| Formula | Symmetry | System | Functional | Result |
|---|---|---|---|---|
| Li3BiS3 | R3c, No. 161 | 10 GPa | PBE | calculated minimum vertical band gap 2.387 eV |
| Ba2SrTi3O9 | Amm2, No. 38 | - | mBJ | me* 0.93 m_e |